Q: What does r2SCAN meta-GGA give for a neutral Co vacancy in Co2PtNi in P4/mmm (32-atom cell, from the pure elements)?
A: The formation energy E_f is 1.68 eV.

Q: What does DFT (PBEsol) give for neutral germanium on the iron site (site 2 of 2) in manganese iron germanide MnFe₆Ge in P6̄m2 (24-atom supercell, elemental reference states) (remark: doubtful)?
A: The formation energy E_f is 0.13 eV.

Q: What does r2SCAN meta-GGA give for a neutral vacant zirconium site (site 4 of 4) in NbZr₄CN₄ in R3m (30-atom supercell, elemental reference states)?
A: The formation energy E_f is 4.99 eV.

Q: What does r2SCAN meta-GGA give for neutral yttrium on the tin site (8-fold site) in lanthanum yttrium tin oxide La₂Y₄Sn₃O₂ in I4/mmm (33-atom supercell, elemental reference states)?
A: The formation energy E_f is 6.17 eV.